First-principles data

monoclinic ZrO2, C_O–Cl_O center, charge 0, spin 1/2, on the O site with 4 Zr at a mean 2.21 Å and the O site with 3 Zr at a mean 2.09 Å, about C1 symmetry, nucleus: Zr with 6 O at 2.07 to 2.36 Å and 1 C at 2.21 Å, 2.21 Å from the atom with the most spin by DD-PBE0 on HSE06 geometries (remark: this charge is never the stable one; the isotropic part lacks core polarization) => axial hyperfine parameter b of ⁹¹Zr (defined by A∥ = a + 2b) -17.8 MHz